Computed values

Calculations on an unsupported 6-cation-layer Hf₀.₅Zr₀.₅O₂ (001) slab cleaved from the monoclinic P21/c phase (2×1 cell with Hf and Zr in alternating planes, unpassivated surfaces, 2 Sc replacing Hf and 1 O vacancy per 53-Å² cell, dopants centrally placed) with PBEsol on r²SCAN+rVV10 geometries (remark: not checked against measurements) yield a solution energy of Sc taking up bixbyite Sc₂O₃ and giving off monoclinic HfO₂ of 0.610 eV per Sc.
Calculations on a substrate-free (0001) slab of 6 cation planes cut from hexagonal La₂O₃ (space group P-3m1) (indices on the 3.9×3.9×6.1 Å cell, (2×2) cell, no passivation, 1 substitutional Sc on La per 53 Å² supercell, dopants at mid-slab) with r²SCAN on r²SCAN+rVV10 geometries (remark: not checked against measurements) yield a solution energy (taking up bixbyite Sc2O3 and giving off hexagonal La2O3) of 0.989 eV per Sc and a magnitude of the doping-induced change in the vacuum-level step of 0.47 eV.
With PBEsol on r²SCAN+rVV10 geometries, we obtain for a free-standing (001) film of 6 cation layers cut from monoclinic (P21/c) HfO2 (2×1 cell, bare, doped with 2 Sc for Hf and 1 O vacancy per 53 Å² cell, dopants in the outermost cation layer) (remark: not checked against measurements) a solution energy of Sc taking up bixbyite Sc₂O₃ and giving off monoclinic HfO₂ of -0.187 eV per Sc and a doping-induced shift of the dopant-side vacuum level relative to the far-side vacuum level of -0.27 eV.